First-principles data

YbTiSbO6 [P312] by r2SCAN → hole eff. mass (ab plane) 9.9 m_e, c-axis hole effective mass 9.2 m_e
Al₂Sn₂Sr [I4/mmm] by r2SCAN → spectral reflectance R(λ) at 450 nm 61 %, spectral reflectance R(λ) at 550 nm 59 %, spectral reflectance R(λ) at 633 nm 53 %, spectral reflectance R(λ) at 650 nm 53 %
Ca₂Cu₂Sn [C2/c] by r2SCAN → N(EF) with SOC 0.25 per eV per atom
CdCsLaTe₃ [Cmcm] by r2SCAN+rVV10 → magnitude of the La quadrupole coupling constant 21.7 MHz, highest-frequency La NQR line 4.63 MHz, Vzz(Cd) -5.91 ×10²¹ V/m², EFG asymmetry parameter η at the Cd site 0.20
RbZnBP2O8 [P-1] by r2SCAN → shear modulus 18.6 GPa, Young's modulus (Y) 47.5 GPa, Poisson's ratio 0.27, theoretical density 3.30 g cm⁻³, incompressibility K 34.6 GPa, AU 2.8; vs experiment: density = 3.304 g/cm³ (triclinic, calculated from X-ray cell)
LiGaW2O8 [P2/c] by HSE06 → computed bandgap 4.71 eV
ordered BaIn₂.₅Al₁.₅ [P4̄m2] by r2SCAN (remark: metallic, and in good metals electrons carry most of the heat) → bulk-to-shear modulus ratio 1.88, longitudinal sound velocity vL 3.73 km s⁻¹, transverse sound velocity 2.08 km s⁻¹, mean sound velocity vm 2.32 km s⁻¹, Debye temperature (ΘD) 228 K, κph,min 0.48 W m-1 K-1
HfZnGaAl [Pmmm] by r2SCAN → C44 86.6 GPa, C55 77.6 GPa, C66 80.1 GPa
C₁₃H₁₄O₂ [P2₁] by r2SCAN+rVV10 → CBM effective mass 7.80 m_e
CaY2Pd9 [P4/mmm] by r2SCAN → heat of formation -0.76 eV per atom
D019 GaTi₃ [P6₃/mmc] by r2SCAN → Ti 3d contribution to N(EF) in states per eV per Ti atom 0.71, Ga 4s contribution to N(EF) in states per eV per Ga atom 0.017, Ga 4p contribution to N(EF) in states per eV per Ga atom 0.11
MoO₈SbTm₂ [Cmmm] by r2SCAN+U → net magnetic moment excluding 4f moments 0.00 μB per formula unit